DFT results

cadmium telluride (CdTe), Re(Cd), total magnetic moment 4 μB for q = +1 and 5 μB for q = 0, metastable configuration at q = +1 / HISS (remark: such values missed their lab check) / lattice relaxation energy in charge state +1, starting from the relaxed structure of charge state 0: 0.33 eV / Huang–Rhys factor in charge state +1, starting from the geometry of charge state 0: 41 / effective mode energy in charge state +1, one-dimensional +1/0 configuration coordinate: 8 meV / lattice relaxation energy in charge state 0, starting from the relaxed structure of charge state +1: 0.38 eV / Huang–Rhys factor in charge state 0, starting from the geometry of charge state +1: 44 / effective mode energy in charge state 0, one-dimensional +1/0 configuration coordinate: 8 meV
Si, In(Si)–Ni(i) center, total magnetic moment 1 μB for q = 0 and 0 μB for q = -1, metastable configuration at q = 0 / HSE06 hybrid DFT (remark: such values missed their lab check) / lattice relaxation energy in charge state 0, starting from the relaxed structure of charge state -1: 0.08 eV / Huang–Rhys factor in charge state 0, starting from the geometry of charge state -1: 3.1 / effective mode energy in charge state 0, one-dimensional 0/-1 configuration coordinate: 27 meV / lattice relaxation energy in charge state -1, starting from the relaxed structure of charge state 0: 0.09 eV / Huang–Rhys factor in charge state -1, starting from the geometry of charge state 0: 3.2 / effective mode energy in charge state -1, one-dimensional 0/-1 configuration coordinate: 29 meV